NiPdPt3Fe5(1 1 0) surface in P4mm, 5.6 Å film by r2SCAN → surface energy 2.20 J/m^2
ZnMgSrF6 in P312 by PBEsol → transverse elastic wave velocity in the polycrystal 2.739 km s⁻¹, Debye temperature from elastic constants 380.2 K